Simulation summary

We ran GGA-PBEsol on a Cu-on-Zn substitution in cubic Mg3ZnO4 [Pm-3m] (1 in 4) and found that its calculated largest energy gap near the Fermi level is 1.328 eV and its calculated occupied-unoccupied gap is 0.000 eV.
When orthorhombic SiSn [Pmma] is calculated with HSE, the calculated band gap is 0.2 eV.